Calculated properties

Q: What does r²SCAN+D3(BJ) give for InB3N2As2 (space group Imm2)?
A: The density is 4.288 g cm⁻³, the avg. NN distance rNN is 1.775 Å, the lattice parameter along the a axis is 3.159 Å, the lattice constant b is 14.44 Å, the cell parameter along the c axis is 5.521 Å and the average In-site bond length (3 nearest neighbors) is 2.071 Å.

Task: estimate the DFT (PBE) result for PbGe7 (space group I-42m).
Answer: density 5.711 g cm⁻³, avg. NN distance rNN 2.533 Å, lattice parameter along the a axis 5.928 Å, cell parameter along the c axis 11.84 Å and average Pb-site bond length (4 nearest neighbors) 2.717 Å